Computed values

We ran r2SCAN on hexagonal Gd2OSeF2 in P63/m (remark: the magnetic order is undecided) and found that its net magnetic moment μ is 0.00 μ_B/atom.

When gamma-Au5Zn8 (211) in I-43m is calculated with r2SCAN (remark: perhaps lowered by a distortion), the surface energy per unit area is 0.96 J m-2.

We ran r2SCAN on hexagonal Nb3Se4 in P63/m and found that its ΔHf is -1.03 eV atom⁻¹.

We ran HSE06 on trigonal SnGe4O9 in P321 and found that its calculated Eg (direct) is 4.55 eV, its calculated band-gap energy (incl. SOC) is 4.38 eV, its mass density is 5.14 g/cm3 and its E_compound − E_competing phases is 83 meV per atom.

We ran r2SCAN on tetragonal BaAl11 (112) in I41/amd and found that its surface energy per unit area is 0.83 J m-2.

When orthorhombic Fe3Ir5 in Cmmm is calculated with r2SCAN, the net magnetic moment μ is 0.00 μ_B/atom.

We ran r2SCAN on orthorhombic CaLaGa3OS6 (221) in Cmm2 and found that its surface energy per unit area is 0.63 J m-2.

We ran r2SCAN+rVV10 on monoclinic CdAs2 (010) in P21/c and found that its surface energy per unit area is 0.58 J m-2.

We ran r2SCAN+rVV10 on Y3GaTe2 in Immm and found that its G is 37 GPa and its tensile modulus is 92 GPa.

When Cu5As2 in Ibam is calculated with r2SCAN, the ΔHf is 0.04 eV atom⁻¹.

When triclinic Bi4Nb2O11 in P-1 is calculated with r2SCAN, the mass density is 8.02 g/cm3, the E_compound − E_competing phases is -2 meV per atom and the atomisation energy per atom is 5.14 eV atom⁻¹.

When ZrTiTe4 in P2/m is calculated with r2SCAN+rVV10, the volume per atom is 29.2 Å³ per atom.

We ran r2SCAN on monoclinic Ca5Pd2 in C2/c and found that its volume per atom is 30.1 Å³ per atom.

We ran r2SCAN+rVV10 on tetragonal MgBeSe2 (101) in I-42d and found that its surface energy per unit area is 0.77 J m-2.

We ran HSE06 on monoclinic KTl2BSe3 in P21/m and found that its calculated band gap is 1.54 eV.

We ran HSE06 on triclinic Co3Ta4Se12 in P-1 and found that its calculated Eg (direct) is 0.39 eV.

When triclinic KAg7Cd4Ge4S16 in P1 is calculated with r2SCAN, the net magnetic moment μ is 0.00 μ_B/atom.

When rhombohedral LaCdPO in R-3m is calculated with HSE06, the calculated Eg (direct) is 2.17 eV, the calculated band-gap energy (incl. SOC) is 2.06 eV, the mass density is 6.09 g/cm3 and the E_compound − E_competing phases is -30 meV per atom.

We ran r2SCANh on CrCd7Si8As4P12 in P1 and found that its largest local moment is 3.38 μ_B and its saturation magnetisation μ_0M_s is 0.00 T.

When a dilute P solute in Fe2Si3 in P-3m1 is calculated with r2SCAN, the enthalpy of solution of P is -0.23 eV, the P dissolution enthalpy under solute-saturated conditions is 0.42 eV and the P solute misfit volume ΔV is -1.0 Å3.

We ran evGW0 on rhombohedral Na4Sn2Si3O12 in R-3c and found that its calculated band gap is 7.00 eV.

When orthorhombic Ca2Pd5Cu5 in Pmmm is calculated with r2SCAN, the ΔHf is -0.38 eV atom⁻¹.

When trigonal LiSrPd2As2 in P-3m1 is calculated with r2SCAN, the volume per atom is 19.1 Å³ per atom.

We ran HSE06 on rhombohedral RbTbO2 in R-3m (remark: 4f levels left out) and found that its calculated band gap is 5.04 eV.